{"formula": "RbLaO(CO3)", "sg": "P-6m2", "case": "O self-interstitial (O_i)", "xc": "r²SCAN", "change in total cell magnetisation on addition of one oxygen atom [μ_B]": 0.00, "energy above rivals with one O atom added [meV per atom]": 46}
{"formula": "niobium digermanide (NbGe2)", "sg": "I4/mmm", "case": "O interstitial (O_i)", "xc": "r²SCAN", "change in total cell magnetisation on addition of one oxygen atom [μ_B]": 0.00}